Calculated properties

- bare Ta(110), surface Ta atom (bonded to H and 10 Ta, and to Si of the adsorbate; 0.1 Å above the adsorbate-free surface's top heavy atom) beside reacted SiH(NMe2)3 (split into C6H18N3Si (on Ta) and H (on Ta)), coverage 0.81 per nm²: r²SCAN ΔSCF on r²SCAN+rVV10 geometries (remark: its lab check passed, but had no case like this; other products may be lower) core-level Ta 4f7/2 binding energy (from the Fermi level, calibrated to one measured line) 21.89 eV, core-level Ta 4f7/2 binding-energy shift (relative to the substrate's own line) 0.32 eV, initial-state part of the Ta 4f7/2 shift (relative to the substrate's own line) 0.31 eV, final-state (screening) part of the Ta 4f7/2 shift (relative to the substrate's own line) 0.01 eV